When the (110) surface plane of HfAgZn [I4mm, #107] (10.8 Å film) is calculated with mBEEF, the E_vac − E_F is 4.17 eV.
We ran r2SCAN on a neutral O vacancy in FeCuO3 [R-3] (40-atom cell) (remark: not the ground state) and found that its average outward breathing displacement of the defect's nearest neighbours is 0.036 Å and its displacement d_max of the most displaced host atom is 0.171 Å.
We ran r2SCAN on the (110) surface plane of KTlSe3 [Cmc21, #36] (18.0 Å film) and found that its CBM depth below vacuum is 4.01 eV.
We ran r2SCAN on the (0001) surface of Ni3Cu2Al [P-3m1] (12.3 Å film) and found that its γ_surf is 2.13 J/m2.
We ran HSE06 on the (100) surface of Pd4Au2Cu5 [C2/m] (6.4 Å film) (remark: doubtful) and found that its near-Fermi-level density of states (DOS, window half-width ≈ 0.2 eV) is 0.245 states/eV per atom.
We ran LDA on Zn2HfSiO6 [R3, #146] and found that its electron effective mass m* is 0.36 m_0.
We ran r2SCAN on Ge-site vanadium (site 2 of 2) in α-Ge3N4 (1 in 12) and found that its total magnetization of the cell is 1 μB and its highest spin moment of any atom is 0.804 μB.
We ran r2SCAN+D3(BJ) on a neutral Ga antisite on the Mo site in MoGaO4 [I41md, #109] (36-atom cell, from the pure elements) (remark: doubtful: it includes the strain energy of another functional's geometry) and found that its ΔE_f is 1.13 eV.
When CoPt3Ni2Cu2Al8 [I4mm] is calculated with MACE-MPA-0 (machine-learned potential), the G_H is 54.93 GPa, the polycrystalline Young's modulus (Hill) is 147.1 GPa, the maximum zone-centre vibrational frequency of the computational cell is 337.1 cm-1, the ΔH_mix relative to Co2NiCuAl4 (P4mm) and Pt2NiCuAl4 (P4mm) is 0.158 meV/atom, the polycrystalline Poisson's ratio ν (Hill average) is 0.339 and the longitudinal sound velocity v_l (polycrystalline) is 5.109 km s⁻¹.
When Zr2N [P-3m1, #164] is calculated with r2SCAN, the a-axis lattice constant is 3.288 Å and the c-axis lattice parameter is 5.259 Å.
When N substituting for O (next to 2 Ta) in Ba2FeTaO6 [P4/mmm] (1 in 24) is calculated with AM05 (remark: not the ground state; doubtful), the total magnetization of the cell is 15.89 μB.
When Co7Rh [Imm2, #44] is calculated with PBEsol, the near-Fermi-level density of states (DOS, window half-width ≈ 0.4 eV) is 1.091 states/eV per atom, the spin polarization near the Fermi level is -30.46 % and the highest spin moment of any atom is 1.726 μB.
When the (110) surface plane of Mg4Rh5Ge [P4/mmm, #123] (4.3 Å film) is calculated with BLYP, the E_vac − E_F is 3.35 eV.
We ran r2SCAN+SOC on Hf5NbN6 [R32, #155] and found that its near-Fermi-level density of states (DOS, window half-width ≈ 0.4 eV) is 0.276 states/eV per atom.
When a free-standing 2D crystal of TaTe2 [R3m, #160] (1 layer) is calculated with HSE03+SOC, the E_vac − E_F is 4.96 eV.
We ran HSE06 on the (100) surface of BaCaCdAs2 [Cmc21] (4.4 Å film) and found that its theoretical minimum direct energy gap is 1.220 eV.